the reaction TiCl4* → TiCl3* + Cl* on Al-terminated γ-TiAl(110) precovered with 3.7 CH3CH(CH2)CH3 per nm² (1.37 nm² cell) was studied in optB88-vdW//rev-vdW-DF2 (remark: the same calculation in rev-vdW-DF2 missed its lab check on clean surfaces' barriers; the layer rearranges into a higher form than its reference, and a lower one may exist; the barrier may be too high, as the path starts above the reactants' lowest state; the surface itself rearranges; may include a further rebuilding of the surface), where its ETS − EIS, with the adsorbed reactant as initial state equals 0.33 eV.
the reaction Rh(acac)(cod)* → Rh(acac)* + cod* on Rh(111) precovered with 4.5 C2H5 per nm² (1.57 nm² cell, acac: acetylacetonate, cod: 1,5-cyclooctadiene) was studied in r²SCAN+rVV10//rev-vdW-DF2 (remark: the same calculation in rev-vdW-DF2 missed its lab check on clean surfaces' barriers; the slab's lower magnetic state isn't used), where its ETS − EIS, with the adsorbed reactant as initial state equals 2.51 eV and its apparent activation barrier, referenced to the gas-phase reactant equals 1.49 eV.
the surface step Ir(acac)3* → Ir(CH₃C(O)CC(CH₃)O)(acac)2* + H* on a slab of Ir(211) carrying 5.5 preadsorbed O atoms per nm² (1.82 nm² cell, acac: acetylacetonate) was studied in rev-vdW-DF2 (remark: this method missed its lab check on clean surfaces' barriers; the layer rearranges into a higher form than its reference, and a lower one may exist; the search may have missed a lower arrangement of the layer), where its ETS − EIS, with the adsorbed reactant as initial state equals 1.19 eV and its TS energy shift, covered minus clean surface, gas-referenced equals 1.68 eV.
Within r²SCAN+rVV10//rev-vdW-DF2, the reaction TaF₅* → TaF₄* + F* on Al-terminated Al₃Ta(110) precovered with 5.0 C₂H₅ per nm² (1.4 nm² cell) (remark: the same calculation in rev-vdW-DF2 missed its lab check on clean surfaces' barriers; the layer rearranges into a higher form than its reference, and a lower one may exist) is found to have an ETS − EIS, with the adsorbed reactant as initial state of 0.19 eV, an apparent activation barrier, referenced to the gas-phase reactant of -1.02 eV and a TS energy shift, covered minus clean surface, gas-referenced of 1.41 eV.